Calculated properties

When gaseous ReOF2 (name: difluorooxorhenium) is calculated with ωB97M-V//ωB97X-D3(BJ) (remark: not checked against measurements), the vertical ionisation energy (VIE) is 9.81 eV.

We ran r2SCAN-D4//ωB97X-D3(BJ) on gaseous Ge(vinyl) (name: vinylgermanium) (remark: not checked against measurements) and found that its vertical ionisation energy (VIE) is 7.12 eV, its adiabatic ionization energy (AIE) is 6.95 eV, its EA (vertical) is 1.09 eV, its adiabatic electron affinity E_ea is 1.25 eV and its VDE (anion) is 1.26 eV.

We ran r2SCAN-D4//ωB97X-D3(BJ) on gaseous Ta(NtBu)(NMe2)3 (name: (tert-butylimido)tris(dimethylamido)tantalum) (remark: not checked against measurements) and found that its vertical ionisation energy (VIE) is 6.69 eV and its adiabatic ionization energy (AIE) is 6.63 eV.

We ran PBE0-D3(BJ)//ωB97X-D3(BJ) on gaseous SiCl (name: chlorosilylidyne radical) (remark: not checked against measurements) and found that its vertical ionisation energy (VIE) is 7.56 eV, its EA (vertical) is 1.14 eV and its VDE (anion) is 1.46 eV.

We ran PBE0-D3(BJ)//ωB97X-D3(BJ) on gaseous SnCl2(NMe2)2 (name: dichlorobis(dimethylamido)tin) (remark: not checked against measurements) and found that its vertical ionisation energy (VIE) is 8.20 eV, its adiabatic ionization energy (AIE) is 7.67 eV, its adiabatic electron affinity E_ea is 1.59 eV and its VDE (anion) is 2.73 eV.

We ran CCSD(T)//ωB97X-D3(BJ) on gaseous GeF2 (name: difluorogermylene) and found that its vertical ionisation energy (VIE) is 11.98 eV.

When gaseous BH2I (name: iodoborane) is calculated with ωB97M-V//ωB97X-D3(BJ), the vertical ionisation energy (VIE) is 9.83 eV and the adiabatic ionization energy (AIE) is 9.76 eV.

We ran CCSD(T)//ωB97X-D3(BJ) on gaseous GaH2(NMe3) (name: dihydrido(trimethylamine)gallium) (remark: not checked against measurements) and found that its vertical ionisation energy (VIE) is 6.31 eV, its adiabatic ionization energy (AIE) is 5.30 eV, its adiabatic electron affinity E_ea is 0.48 eV and its VDE (anion) is 1.05 eV.